Task: estimate the harmonic transition-state theory on r²SCAN+rVV10//rev-vdW-DF2 result for the surface step CH₃C(O)NCH* + O* → CH₃C(O)NC* + OH* on the (111) face of iridium (remark: the same calculation in rev-vdW-DF2 missed its lab check on barriers).
Answer: log10 of the forward rate constant in s⁻¹ at 200 °C, per site at unit coverages -2.1, log10 of the forward rate constant in s⁻¹ at 300 °C, per site at unit coverages 0.7, log10 of the forward rate constant in s⁻¹ at 400 °C, per site at unit coverages 2.7 and log10 of the reverse rate constant in s⁻¹ at 300 °C, per site at unit coverages 0.1

Task: estimate the harmonic transition-state theory on r²SCAN+rVV10//rev-vdW-DF2 result for the C₂H₅* → CH₃* + CH₂* reaction on aluminum-terminated γ-TiAl(110) (remark: the same calculation in rev-vdW-DF2 missed its lab check on barriers; the slab's lower magnetic state isn't used).
Answer: 200 °C forward rate constant, log10(k/s⁻¹) 1.0, 300 °C forward rate constant, log10(k/s⁻¹) 3.0 and 400 °C forward rate constant, log10(k/s⁻¹) 4.4

Task: estimate the harmonic transition-state theory on rev-vdW-DF2 result for NH₃* + F* → NH₂* + HF* on Mo(321) (7.2 F/nm² precoverage) (1.11 nm² cell) (remark: this method missed its lab check on clean surfaces' barriers).
Answer: log10 of the forward rate constant in s⁻¹ at 200 °C, per site at unit coverages -0.9, log10 of the forward rate constant in s⁻¹ at 300 °C, per site at unit coverages 1.4 and log10 of the forward rate constant in s⁻¹ at 400 °C, per site at unit coverages 3.1

Task: estimate the harmonic transition-state theory on RPBE//rev-vdW-DF2 result for breakdown of CH₂C(CH)CH₂ already adsorbed on Al/Ir-terminated IrAl(110) into CH₂CCH₂* and CH*.
Answer: 200 °C forward rate constant, log10(k/s⁻¹) 7.6, 300 °C forward rate constant, log10(k/s⁻¹) 8.6, 400 °C forward rate constant, log10(k/s⁻¹) 9.4 and log10 of the reverse rate constant in s⁻¹ at 300 °C, per site at unit coverages 8.8

Q: What does harmonic transition-state theory on optB88-vdW//rev-vdW-DF2 give for the elementary step C₂H₅* + * → CH₃CH* + H* on θ-CuAl₂(001) with Al termination (remark: the same calculation in rev-vdW-DF2 missed its lab check on barriers)?
A: The 200 °C forward rate constant, log10(k/s⁻¹) is -2.0, the 300 °C forward rate constant, log10(k/s⁻¹) is 0.5, the 400 °C forward rate constant, log10(k/s⁻¹) is 2.4 and the log10 of the reverse rate constant in s⁻¹ at 300 °C, per site at unit coverages is 0.4.

Task: estimate the harmonic transition-state theory on RPBE//rev-vdW-DF2 result for the reaction Ru(cymene)(tmm)* + O* → Ru(cymene)* + CH2C(CH2)CH2O* on Ru(0001) (cymene: p-cymene, tmm: trimethylenemethane) (remark: the path may rise further; only an estimate, as no saddle converged).
Answer: log10 of the forward rate constant in s⁻¹ at 200 °C, per site at unit coverages 13.0, log10 of the forward rate constant in s⁻¹ at 300 °C, per site at unit coverages 13.1, log10 of the forward rate constant in s⁻¹ at 400 °C, per site at unit coverages 13.1 and log10 of the reverse rate constant in s⁻¹ at 300 °C, per site at unit coverages -4.0

Task: estimate the harmonic transition-state theory on RPBE//rev-vdW-DF2 result for the reaction Hf(NH)Cl3* → HfCl3* + NH* on Hf/N-terminated HfN(100) (remark: only an estimate, as no saddle converged).
Answer: 200 °C forward rate constant, log10(k/s⁻¹) -13.8, 300 °C forward rate constant, log10(k/s⁻¹) -9.2 and 400 °C forward rate constant, log10(k/s⁻¹) -6.0

Q: What does harmonic transition-state theory on RPBE//rev-vdW-DF2 give for cyclo[BBB]* ring opening to BBB* over Rh(211) (remark: the saddle has no imaginary mode on a rigid slab; the barrier may be too low, as DFT didn't follow the whole path)?
A: The 200 °C forward rate constant, log10(k/s⁻¹) is 12.5, the 300 °C forward rate constant, log10(k/s⁻¹) is 12.6 and the 400 °C forward rate constant, log10(k/s⁻¹) is 12.7.

Q: What does harmonic transition-state theory on RPBE//rev-vdW-DF2 give for the reaction Mo(NH2)I3* → Mo(NH2)I2* + I* on Mo/N-terminated β-Mo2N(001) (remark: the program warned about an electronic state; close to its periodic image, so may depend on the cell's size; further bonds break past the saddle)?
A: The 200 °C forward rate constant, log10(k/s⁻¹) is 13.0, the 300 °C forward rate constant, log10(k/s⁻¹) is 13.0 and the 400 °C forward rate constant, log10(k/s⁻¹) is 13.0.

Task: estimate the harmonic transition-state theory on optB88-vdW//rev-vdW-DF2 result for the reaction TiF2* + H* → TiF* + HF* on Si-terminated C49-TiSi2(021) (axes a < c < b) (remark: the same calculation in rev-vdW-DF2 missed its lab check on barriers; the surface itself rearranges; the saddle is only one stage's, and another may be higher; DFT didn't follow the whole path).
Answer: log10 of the forward rate constant in s⁻¹ at 200 °C, per site at unit coverages -5.6, log10 of the forward rate constant in s⁻¹ at 300 °C, per site at unit coverages -2.2 and log10 of the forward rate constant in s⁻¹ at 400 °C, per site at unit coverages 0.1

Q: What does harmonic transition-state theory on r²SCAN+rVV10//rev-vdW-DF2 give for the reaction AlCpI2* → AlI2* + (Cp)* on Al-terminated Al3Ta(110) (remark: the same calculation in rev-vdW-DF2 missed its lab check on barriers)?
A: The 200 °C forward rate constant, log10(k/s⁻¹) is 7.5, the 300 °C forward rate constant, log10(k/s⁻¹) is 8.4, the 400 °C forward rate constant, log10(k/s⁻¹) is 9.1, the log10 of the reverse rate constant in s⁻¹ at 300 °C, per site at unit coverages is 10.6 and the log10 of the reactive sticking coefficient at 300 °C is 0.0.

Q: What does harmonic transition-state theory on optB88-vdW//rev-vdW-DF2 give for SiBr₂Cl* → SiBrCl* + Br* on the Si-terminated NbSi₂(10-12) surface (remark: the same calculation in rev-vdW-DF2 missed its lab check on barriers)?
A: The 200 °C forward rate constant, log10(k/s⁻¹) is 11.0, the 300 °C forward rate constant, log10(k/s⁻¹) is 11.3, the 400 °C forward rate constant, log10(k/s⁻¹) is 11.5 and the log10 of the reverse rate constant in s⁻¹ at 300 °C, per site at unit coverages is 8.1.

Q: What does harmonic transition-state theory on optB88-vdW//rev-vdW-DF2 give for the reaction H2* → 2 H* on Si-terminated tetragonal MoSi2(112) precovered with 3.2 CH per nm² (1.24 nm² cell) (remark: the same calculation in rev-vdW-DF2 missed its lab check on clean surfaces' barriers; the surface itself rearranges)?
A: The 200 °C forward rate constant, log10(k/s⁻¹) is 4.5, the 300 °C forward rate constant, log10(k/s⁻¹) is 5.4, the 400 °C forward rate constant, log10(k/s⁻¹) is 6.1, the log10 of the reverse rate constant in s⁻¹ at 300 °C, per site at unit coverages is -3.2 and the log10(reaction probability per collision from the gas) at 300 °C, site blocking by the layer ignored is -6.2.

Task: estimate the harmonic transition-state theory on r²SCAN+rVV10//rev-vdW-DF2 result for the decomposition of adsorbed cyclo[C(CH₂CH₃)(SiCl)CHCHCHCH] to surface-bound ethylcyclopentadienyl and SiCl on the ruthenium/silicon-terminated (110) face of CsCl-structured RuSi (remark: the same calculation in rev-vdW-DF2 missed its lab check on barriers).
Answer: 200 °C forward rate constant, log10(k/s⁻¹) 6.0, 300 °C forward rate constant, log10(k/s⁻¹) 7.4, 400 °C forward rate constant, log10(k/s⁻¹) 8.3 and log10 of the reverse rate constant in s⁻¹ at 300 °C, per site at unit coverages 7.4

Q: What does harmonic transition-state theory on r²SCAN+rVV10//rev-vdW-DF2 give for the elementary step SiCl₃CH₃* + * → CH₃* + SiCl₃* on W(110) (remark: the same calculation in rev-vdW-DF2 missed its lab check on barriers; the path may rise further; only an estimate, as no saddle converged; further bonds break past the saddle)?
A: The 200 °C forward rate constant, log10(k/s⁻¹) is 11.3, the 300 °C forward rate constant, log10(k/s⁻¹) is 11.5, the 400 °C forward rate constant, log10(k/s⁻¹) is 11.5, the log10 of the reverse rate constant in s⁻¹ at 300 °C, per site at unit coverages is -4.6 and the log10 of the reactive sticking coefficient at 300 °C is 0.0.

Q: What does harmonic transition-state theory on RPBE//rev-vdW-DF2 give for the reaction IrCl(CO)3* + SiI3* → Ir(CO)3* + SiClI3* on Si-terminated IrSi(011) (axes b < a < c) (remark: further bonds break past the saddle)?
A: The log10 of the forward rate constant in s⁻¹ at 200 °C, per site at unit coverages is -3.4, the log10 of the forward rate constant in s⁻¹ at 300 °C, per site at unit coverages is -0.6, the log10 of the forward rate constant in s⁻¹ at 400 °C, per site at unit coverages is 1.3 and the log10 of the reverse rate constant in s⁻¹ at 300 °C, per site at unit coverages is 8.2.